According to r2SCAN+rVV10, CaYbBr4 (Cmmm) has a conduction-band density-of-states effective mass of 0.64 m_e, an effective conduction band density of states (300 K) of 1.3e+19 per cm³, a gap to the next-higher conduction band of 0.18 eV and a splitting of the top two valence bands of 0.00 eV.

According to hybrid DFT (HSE06), RuRbHCl$_{6}$ (#2) has a calculated band gap of 1.7 eV.